We ran PBEsol on CIn7Nb2 in R-3m, No. 166 and found that its lowest Γ-point optical vibrational wavenumber is -16 1/cm and its maximum zone-center phonon frequency without the nonanalytic correction is 631 1/cm.
When Ca2I6Pb in R-3m, No. 166 is calculated with r2SCAN, the CBM effective mass is 0.46 m_e.
As measured, K2O4S (Pnma) has a formation enthalpy of -1437.8 kJ/mol (arcanite, 298 K). When β-K2O4S is calculated with r2SCAN, the ΔHf is -2.0 eV per atom.
When Na3Sm2Tl4 in I4/mmm, No. 139 is calculated with r2SCAN (remark: 4f levels left out), the computed band-gap energy is 0.0 eV.
We ran r2SCAN+rVV10 on F5K2La in P4/mmm, No. 123 and found that its cell volume per atom is 18 Å^3/atom.
We ran r2SCAN on SrGd2Al2O7 in I4/mmm and found that its highest magnetic moment on any atom is 6.85 Bohr magnetons, its saturation magnetization is 0.00 T and its E(lowest non-FM order) − E(FM) is -2 meV per magnetic atom.
When As4Sn3Sr in R-3m, No. 166 is calculated with isotropic Eliashberg theory in r2SCAN, the isotropic Migdal–Eliashberg critical temperature is 0.0 K.
When Cl2HNa in C2/m, No. 12 is calculated with r2SCAN+rVV10, the mass per unit volume is 1.85 g cm⁻³, the decomposition energy (negative if stable) is 36 meV per atom and the cohesive energy is 2.88 eV per atom.